Compound, Case, Theory, Remark, Result
amorphous HfO2 with 6.7 OH per nm², "reaction HfCl4 → HfCl3* + Cl* at a full inhibitor layer of FC6H4NH2 (bound by FC6H4NH2 + OH* → C6H5NF* + H2O; 3.3 per nm²), less one molecule per cell,, 1.19 nm² cell, gas at 10 Pa", transition-state theory on rev-vdW-DF2//r²SCAN+rVV10, "not checked against measurements; one patch of a glass that a learned potential made; the product can fall back, so it assumes a further step that takes 1 s; with estimated vibrations", "log10 of the net rate per site in s⁻¹, ignoring competing reactions (150 °C) -11.3; log10 of the net rate per site in s⁻¹, ignoring competing reactions (250 °C) -9.0; log10 of the net rate per site in s⁻¹, ignoring competing reactions (350 °C) -7.4"
clean TiN(100) surface, "reaction Mo(cht)(CO)3 → C10H7MoO3* + H* (by C-H scission, on the surface's metal atoms; Mo(cht)(CO)3 = tricarbonyl(cycloheptatriene)molybdenum) at a full inhibitor layer of ethanol (bound by EtOH → C2H5O* + ½ H2; 6.7 per nm²), less one molecule per cell,, supercell area 1.78 nm², p_gas = 10 Pa", transition-state theory on rev-vdW-DF2//r²SCAN+rVV10, "not checked against measurements; a product has no bond to the surface, and might desorb; assumes that the H is carried off; with estimated vibrations", "log10 of the net rate per site in s⁻¹, ignoring competing reactions (150 °C) -27.4; log10 of the net rate per site in s⁻¹, ignoring competing reactions (250 °C) -22.8; log10 of the net rate per site in s⁻¹, ignoring competing reactions (350 °C) -19.6"
Si(100)-2×1 fully covered by H–Si–Si–OH dimers with the same orientation along the row, "reaction O-H* + MoCl5 → O-MoCl4* + HCl at a full inhibitor layer of (dimethylamino)trimethylsilane (bound by SiMe3(NMe2) + H* → SiC3H9* + C2H7N; 3.4 per nm²), less one molecule per cell,, supercell area 1.18 nm², p_gas = 10 Pa", transition-state theory on rev-vdW-DF2//r²SCAN+rVV10, not checked against measurements; an electron may have moved between the precursor and the surface; its electronic state is in doubt; with estimated vibrations, "log10 of the net rate per site in s⁻¹, ignoring competing reactions (250 °C) -4.9; log10 of the net rate per site in s⁻¹, ignoring competing reactions (400 °C) -4.2; log10 of the net rate per site in s⁻¹, ignoring competing reactions (550 °C) -3.6"
amorphous SiO2 with 4.1×10¹⁴ OH/cm², "reaction CoCp(CO)2 → Co(C5H5)(CO)* + CO (CoCp(CO)2 = dicarbonyl(cyclopentadienyl)cobalt) at a full inhibitor layer of acetic acid (bound by AcOH + OH* → C2H3O2* + H2O; 3.4 per nm²), supercell area 1.45 nm², p_gas = 10 Pa", transition-state theory on HSE06-D3(BJ)//r²SCAN+rVV10, "not checked against measurements; from a constrained structure, not a true saddle; one patch of a glass that a learned potential made; the slab has a lower form; with estimated vibrations", "log10 of the net rate per site in s⁻¹, ignoring competing reactions (150 °C) -18.8; log10 of the net rate per site in s⁻¹, ignoring competing reactions (250 °C) -15.2; log10 of the net rate per site in s⁻¹, ignoring competing reactions (350 °C) -12.8"
bare Ru(0001) surface, "reaction Ru(tmm)(CO)3 → Ru(tmm)(CO)2* + CO* (Ru(tmm)(CO)3 = tricarbonyl(trimethylenemethane)ruthenium) at a full inhibitor layer of FC6H4NH2 (bound by FC6H4NH2 → C6H5NF* + ½ H2; 2.5 per nm²), less one molecule per cell,, supercell area 1.57 nm², p_gas = 10 Pa", transition-state theory on optB88-vdW//r²SCAN+rVV10, "not checked against measurements; from a constrained structure, not a true saddle; the top may be a constrained point on the way into the layer; with estimated vibrations", "log10 of the net rate per site in s⁻¹, ignoring competing reactions (150 °C) 1.6; log10 of the net rate per site in s⁻¹, ignoring competing reactions (250 °C) 1.1; log10 of the net rate per site in s⁻¹, ignoring competing reactions (350 °C) 0.8"
"hydroxylated monoclinic ZrO2(-111), with 4.5 bridging OH per nm²", "reaction O-H* + Zr(NMe2)4 → O-Zr(NMe2)3* + HNMe2 (Zr(NMe2)4 = tetrakis(dimethylamido)zirconium) at a full inhibitor layer of butanethiol (bound by BuSH + OH* → C4H9S* + H2O; 3.0 per nm²), 1.33 nm² cell, gas at 10 Pa", transition-state theory on HSE06-D3(BJ)//r²SCAN+rVV10, not checked against measurements; an unconfirmed saddle; other bonds change too; the true top may be higher; with estimated vibrations, "log10 of the net rate per site in s⁻¹, ignoring competing reactions (150 °C) 2.9; log10 of the net rate per site in s⁻¹, ignoring competing reactions (250 °C) 1.0; log10 of the net rate per site in s⁻¹, ignoring competing reactions (350 °C) -0.4"
bare Pt(111), "reaction Ru(EtCp)(NC4H4) → Ru(EtCp)* + NC4H4* (Ru(EtCp)(NC4H4) = (ethylcyclopentadienyl)(pyrrolyl)ruthenium), 1.07 nm² cell, gas at 10 Pa", transition-state theory on r²SCAN+rVV10, "this method missed its lab check on sticking probabilities; a lower, reacted state exists; its electronic state is in doubt; with estimated vibrations", "log10 of the net rate per site in s⁻¹, ignoring competing reactions (150 °C) 4.2; log10 of the net rate per site in s⁻¹, ignoring competing reactions (250 °C) 4.2; log10 of the net rate per site in s⁻¹, ignoring competing reactions (350 °C) 4.1; log10 of the net rate per site in s⁻¹, ignoring competing reactions (450 °C) 4.1"
bare W(110) surface, "reaction [C5H4N]* + Ru(tmm)(CO)3 → [C5H4N]Ru(tmm)(CO)2* + CO (Ru(tmm)(CO)3 = tricarbonyl(trimethylenemethane)ruthenium) at a full inhibitor layer of pyridine (bound by pyridine → C5H4N* + ½ H2; 4.7 per nm²), less one molecule per cell,, supercell area 1.48 nm², p_gas = 10 Pa", transition-state theory on optB88-vdW//r²SCAN+rVV10, "not checked against measurements; a structure isn't fully relaxed; an upper limit; from a constrained structure, not a true saddle; the final products' energy is unknown; the true top may be higher; with estimated vibrations", "log10 of the net rate per site in s⁻¹, ignoring competing reactions (150 °C) -8.5; log10 of the net rate per site in s⁻¹, ignoring competing reactions (250 °C) -7.5; log10 of the net rate per site in s⁻¹, ignoring competing reactions (350 °C) -6.8"
0.50 ML O/Mo(110) in the (2×1) phase (3-fold hollow sites), "reaction Ru(tmm)(CO)3 → Ru(CO)3* + tmm* (Ru(tmm)(CO)3 = tricarbonyl(trimethylenemethane)ruthenium), supercell area 1.12 nm², p_gas = 10 Pa", transition-state theory on r²SCAN+rVV10, "this method missed its lab check on sticking probabilities; a lower, reacted state exists; crowded by its periodic images; the product can fall back, so it assumes a further step that takes 1 s; with estimated vibrations", "log10 of the net rate per site in s⁻¹, ignoring competing reactions (150 °C) -1.0; log10 of the net rate per site in s⁻¹, ignoring competing reactions (250 °C) -3.7; log10 of the net rate per site in s⁻¹, ignoring competing reactions (350 °C) -5.6; log10 of the net rate per site in s⁻¹, ignoring competing reactions (450 °C) -6.9"
bare Cu(110) surface, "reaction Ru(EtCp)2 → Ru(EtCp)* + EtCp* (Ru(EtCp)2 = bis(ethylcyclopentadienyl)ruthenium) at a full inhibitor layer of (dimethylamino)trimethylsilane (bound by SiMe3(NMe2) → SiC5H14N* + ½ H2; 1.9 per nm²), supercell area 1.08 nm², p_gas = 10 Pa", transition-state theory on optB88-vdW//r²SCAN+rVV10, "not checked against measurements; a surface atom is drawn up, over an unknown barrier; from a constrained structure, not a true saddle; the final products' energy is unknown; the inhibitors move aside, over an unknown barrier; with estimated vibrations", "log10 of the net rate per site in s⁻¹, ignoring competing reactions (150 °C) -33.2; log10 of the net rate per site in s⁻¹, ignoring competing reactions (250 °C) -27.0; log10 of the net rate per site in s⁻¹, ignoring competing reactions (350 °C) -22.8"
a-Si3N4 with 4.3 F/nm² and 4.3 NH/nm², "reaction N-H* + Hf(OtBu)4 → N-Hf(OtBu)3* + tBuOH (Hf(OtBu)4 = tetrakis(tert-butoxo)hafnium), supercell area 1.16 nm², p_gas = 10 Pa", transition-state theory on optB88-vdW//r²SCAN+rVV10, r2SCAN+rVV10 missed its lab check on sticking probabilities; crowded by its periodic images; its edge-sharing tetrahedra may be unusually reactive; one patch of a glass that a learned potential made; the slab has a lower form, "log10 of the net rate per site in s⁻¹, ignoring competing reactions (150 °C) 3.6; log10 of the net rate per site in s⁻¹, ignoring competing reactions (250 °C) 3.0; log10 of the net rate per site in s⁻¹, ignoring competing reactions (350 °C) 1.7; log10 of the net rate per site in s⁻¹, ignoring competing reactions (450 °C) 0.8"
bare W-terminated (0001) surface of WC, "reaction [C6H6N]* + Ru(tmm)(CO)3 → [C6H6N]Ru(tmm)(CO)2* + CO (Ru(tmm)(CO)3 = tricarbonyl(trimethylenemethane)ruthenium) at a full inhibitor layer of aniline (bound by aniline → C6H6N* + ½ H2; 3.4 per nm²), less one molecule per cell,, supercell area 0.88 nm², p_gas = 10 Pa", transition-state theory on r²SCAN+rVV10, "not checked against measurements; from a constrained structure, not a true saddle; the layer has a lower form; with estimated vibrations", "log10 of the net rate per site in s⁻¹, ignoring competing reactions (150 °C) -17.0; log10 of the net rate per site in s⁻¹, ignoring competing reactions (250 °C) -11.3; log10 of the net rate per site in s⁻¹, ignoring competing reactions (350 °C) -7.9"